formula, space group, system, functional, remark, result
CdSbI, #11, -, rVV10, -, cell volume per atom 39 Å³ per atom
Al4N3As, Cm, -, HSE, doubtful, calculated energy gap 0.3 eV
Cd5Hg3S8, P3m1, -1% biaxial strain in the (0001) plane, Stillinger-Weber (force field), without LO-TO splitting, highest Γ-point phonon frequency 383 cm^-1
FeNiAs, P-62m, -, r²SCAN, not the ground state, calculated energy gap 0.0 eV